crystal, symmetry, system, theory, remark, result, experiment
CdPbAs2, "Ama2, orthorhombic", -, DFT (r2SCAN), -, volume 30.1 Å³/atom, -
Pb7SiC4, "P3m1, trigonal", -, PET-MAD-S 1.6 (machine-learned potential), -, volume 24.4 Å³/atom, -
CoCuAuNi2, "P4mm, tetragonal", "(001) in-plane biaxial strain of +1.6%, no out-of-plane cell relaxation", EAM (force field), -, "energy relative to the unstrained cell 5.234 meV/atom; mean in-plane stress, positive in tension 4.048 GPa", -
CoRuAg14, "Cmmm, orthorhombic", -, PET-OMat-S (machine-learned potential), -, lowest optical phonon at the zone centre (negative if imaginary) 60.79 cm⁻¹, -
B3Al5As3P5, "R3m, rhombohedral", -, DFT (r2SCAN), -, density 3.150 g/cm³; mean distance to the nearest neighbour 2.193 Å; lattice constant a 3.685 Å; lattice constant c 73.56 Å; mean distance from the P site to its 4 nearest neighbours 2.255 Å, -
Co2Ga3, "P-3m1, trigonal", +1% [0001] uniaxial strain, MS0, -, theoretical band gap 0.00 eV, -
α-UO3, "P-3m1, trigonal", -, hybrid DFT (HSE06), -, formation energy -3.09 eV/atom, UO3 (γ): formation enthalpy = -1223.8 kJ/mol (298.15 K)
ZrAuAl, "Imma, orthorhombic", in the unit cell of ZrCuAl, DFT (PBEsol), -, mean distance to the nearest neighbour 2.686 Å; mean distance from the Au site to its 6 nearest neighbours 2.553 Å, -
LaYScAlO6, "R3, rhombohedral", -, r2SCAN+rVV10, -, hole mass (harmonic mean over directions) 1.820 m_e, -
ZnPbTi4N2, "P-6m2, hexagonal", -, DFT-LDA, -, density of states within about 0.2 eV of the Fermi level 0.594 states/eV per atom, -
Ti3Cr2C2N3, "I4mm, tetragonal", pressure: 4 GPa, DFT (r2SCAN), -, magnetic moment 0.51 μB/atom, -
TaRh, "Pm-3m, cubic", -, hybrid DFT (HSE06), doubtful: it includes the strain energy of another functional's geometry, formation energy -0.34 eV/atom, -